Calculated properties

RPBE + harmonic transition-state theory on rescaled rev-vdW-DF2 geometries and vibrations run on outward hopping of atomic B at the Ru(10-10) facet, boron at 1.4 atoms per nm², moving from its lowest energy minimum at depths of 2.15 to 4.3 Å to its lowest at depths up to 2.15 Å (remark: not checked against measurements) finished: log₁₀(k/s⁻¹) at 200 °C = -6.4, log₁₀(k/s⁻¹) at 300 °C = -3.0, log₁₀(k/s⁻¹) at 400 °C = -0.6
rev-vdW-DF2 run on an adlayer of atomic B on Rh(100), 1.16 nm² cell (remark: the surface itself rearranges; may be far too high, as forms that rebuild the surface were set aside) finished: work function at a coverage of 23.2 per nm² = 5.35 eV, layer-averaged Bader charge of the adsorbates at a surface density of 23.2 nm⁻² = 0.12 e
r²SCAN ΔSCF on r²SCAN+rVV10 geometries run on bare monoclinic HfO2(-111), Si atom (in Cl3Si; bonded to 3 Cl, and to Hf of the surface) of the adsorbed product of the step SiCl3* → SiCl2* + Cl* (earlier: Si2Cl6 dissociates at its bond to SiCl3; SiCl3 = trichlorosilyl), coverage 0.76 per nm² (remark: its lab check passed, but had no case like this; the product may have lower forms) finished: Si 2p3/2 binding energy (referenced to the vacuum level of the adsorbate-free surface, calibrated to one measured line) = 106.80 eV
ωB97M-V//ωB97X-D3(BJ) run on gas-phase dissociative ionization e⁻ + SbCl2(OiPr) → SbCl2⁺ + OiPr + 2 e⁻ (remark: not checked against measurements) finished: minimum energy thermochemically required for the reaction at 0 K = 11.50 eV
r²SCAN ΔSCF on r²SCAN+rVV10 geometries run on amorphous InGaZnO4 surface with OH at an areal density of 6.9 nm⁻², surface O atom (bonded to H and In, and to Ga of the adsorbate; donating an H bond to O; 2.0 Å below the adsorbate-free surface's top heavy atom) beside the adsorbed product of the step O-H* + O-GaEt2* → (O)2GaEt* + C2H6 (earlier: GaEt3 binds at O-H and loses Et as C2H6), adsorbate coverage of 0.86 per nm² (remark: its lab check passed, but had no case like this; one small patch, and a learned potential made the glass; the surface is metastable, as it has a lower form; the product may have lower forms) finished: O 1s binding energy (referenced to the vacuum level of the adsorbate-free surface, calibrated to one measured line) = 536.10 eV, O 1s binding energy shift relative to the substrate peak = 1.55 eV, initial-state contribution to the O 1s core-level shift relative to the substrate peak = 0.77 eV, relaxation contribution to the O 1s chemical shift with respect to the substrate peak = 0.78 eV
HSE06 ΔSCF on r²SCAN+rVV10 geometries run on (101) face of alpha-cristobalite SiO2 carrying 4.9 hydroxyls per square nanometre as single silanols, C atom (in C4H12NOSi; bonded to 3 H and N; one of 2 alike) of the adsorbed product of the step O-SiMe2(NMe2)* + N2O → O-SiMe(NMe2)(OMe)* + N2 (earlier: SiMe2(NMe2)2 binds at O-H and loses NMe2 as HNMe2), adsorbate coverage of 0.61 per nm² (remark: not checked against measurements; the product may have lower forms) finished: C 1s photoemission peak shift on the binding-energy scale, taking C coordinated to 3 H and one N in vapor-phase SiMe2(NMe2)2 as zero = 0.33 eV
RPBE on r²SCAN geometries run on WS2, tungsten recoil atom, 2H phase, one run with a 15.7 eV PKA bonded to 6 S atoms, 150-atom cell at 0 K, r2SCAN+rVV10 lattice constants, PKA launched ~3° off [0001] and 48° from the vector to a bonded neighbour, aimed 0.2 Å wide of the S atom 4.7 Å in front (remark: not checked against measurements) finished: excess potential energy ΔE_pot over the pristine lattice at the trajectory's highest-energy snapshot = 13.46 eV
r²SCAN molecular dynamics run on Cl-terminated Ge(100)-(2×1) (one Cl per dimer atom), one impact of a neutral 25 eV Ar atom, normal incidence, aimed 0.1 Å from the highest Ge atom, on a line passing 0.70 Å from an Cl 2.0 Å above the top and 0.10 Å from an Ge at the top, slab at 0 K, depths below the host's highest atom, negative above it (remark: one trajectory, not a mean) finished: slab KE at t = 1.2 fs = 0.00 eV, slab KE at t = 7.1 fs = 0.00 eV, slab KE at t = 13 fs = 0.01 eV, slab KE at t = 19.3 fs = 0.47 eV, slab KE at t = 25.5 fs = 4.86 eV, slab KE at t = 29.5 fs = 10.38 eV